Within GGA-PBEsol, a neutral oxygen monovacancy (site 4 of 6) in HfZr$_{3}$O$_{8}$ (Amm2, no. 38) (24 atoms per supercell) is found to have a calculated widest band gap in the vicinity of the Fermi level of 2.814 eV and a calculated HOMO-LUMO gap of 1.017 eV.
Within HSE06@PBE, a neutral Se-on-Te antisite in In2TeSe (R3m) (28-atom cell) is found to have a calculated widest band gap in the vicinity of the Fermi level of 0.584 eV and a calculated HOMO-LUMO gap of 0.584 eV.